DFT results

rev-vdW-DF2 run on gaseous InAsC12H28 in the saturated vapor over solid In2(C8H18As)2(Et)4 (C8H18As has SMILES CC(C)(C)[As-]C(C)(C)C), crystalline molecular solid, P2/c symmetry, primitive-cell Z = 2 (remark: this method missed its lab check on differences between like compounds; melting and decomposition are ignored; this method overstates metal-organics' vapor pressures, on average over tenfold; this functional's sublimation energies depend on the pseudopotentials) finished: mole fraction at the temperature giving a vapor pressure of 1 Torr = 0.081
r2SCAN-D4//rev-vdW-DF2 run on gaseous ZnC10H15 in the saturated vapor over solid Zn2(C5Me5)2, crystalline molecular solid, P-1 symmetry, primitive-cell Z = 2 (remark: the same calculation in rev-vdW-DF2 missed its lab check on differences between like compounds; melting and decomposition are ignored; this method overstates metal-organics' vapor pressures, on average over tenfold; a very soft mode may overstate the entropy and pressure) finished: mole fraction at the temperature giving a vapor pressure of 1 Torr = 4.9e-14
r2SCAN+rVV10//rev-vdW-DF2 run on gaseous AlC7H16N in the saturated vapor over solid Al2(C5H10N)2(Me)4 (C5H10N has SMILES [NH-]C1CCCC1), molecular crystal, space group P41212, 4 formula units per primitive cell (remark: the same calculation in rev-vdW-DF2 missed its lab check on differences between like compounds; melting and decomposition are ignored) finished: mole fraction at the temperature giving a vapor pressure of 1 Torr = 1e-08
rev-vdW-DF2 run on gaseous AlC19H38N3O in the saturated vapor over solid Al2(C17H32N3)2(OMe)2(Me)2 (C17H32N3 has SMILES CCN(CC)C(=NC1CCCCC1)[N-]C1CCCCC1), molecular crystal, space group C2/c, 2 formula units per primitive cell (remark: this method missed its lab check on differences between like compounds; melting and decomposition are ignored; this method overstates metal-organics' vapor pressures, on average over tenfold; this functional's sublimation energies depend on the pseudopotentials) finished: mole fraction at the temperature giving a vapor pressure of 1 Torr = 1
PBE0-D4//rev-vdW-DF2 run on gaseous Ti2(thd)2(OiPr)6 in the saturated vapor over solid Ti2(thd)2(OiPr)6, molecular crystal, space group P-1, 1 formula unit per primitive cell, hypothetical structure derived from the Hf analogue, idealized ordered version of a disordered crystal (remark: the same calculation in rev-vdW-DF2 missed its lab check on differences between like compounds; melting and decomposition are ignored; this method overstates metal-organics' vapor pressures, on average over tenfold; a very soft mode may overstate the entropy and pressure) finished: mole fraction at the temperature giving a vapor pressure of 1 Torr = 1e-05
r2SCAN+rVV10//rev-vdW-DF2 run on gaseous Ti2(iPr-amd)2Cl6 in the saturated vapor over solid Ti2(iPr-amd)2Cl6, crystalline molecular solid, P21/c symmetry, primitive-cell Z = 2 (remark: the same calculation in rev-vdW-DF2 missed its lab check on differences between like compounds; melting and decomposition are ignored) finished: mole fraction at the temperature giving a vapor pressure of 1 Torr = 6.6e-09
r2SCAN-D4//rev-vdW-DF2 run on gaseous Al2(C7H17N2O)2(Me)4 in the saturated vapor over solid Al2(C7H17N2O)2(Me)4 (C7H17N2O has SMILES CN(C)CC([O-])CN(C)C), molecular crystal, space group P-1, 1 formula unit per primitive cell, hypothetical structure derived from the In analogue, idealized ordered version of a disordered crystal (remark: the same calculation in rev-vdW-DF2 missed its lab check on differences between like compounds; melting and decomposition are ignored; this method overstates metal-organics' vapor pressures, on average over tenfold) finished: mole fraction at the temperature giving a vapor pressure of 1 Torr = 1
r2SCAN+rVV10//rev-vdW-DF2 run on gaseous Cd2(C12H28NP2Se2)2(Me)2 in the saturated vapor over solid Cd2(C12H28NP2Se2)2(Me)2 (C12H28NP2Se2 has SMILES CC(C)P(=[Se])(N=P([Se-])(C(C)C)C(C)C)C(C)C), molecular crystal, space group P-1, 1 formula unit per primitive cell (remark: the same calculation in rev-vdW-DF2 missed its lab check on differences between like compounds; melting and decomposition are ignored) finished: mole fraction at the temperature giving a vapor pressure of 1 Torr = 1.6e-07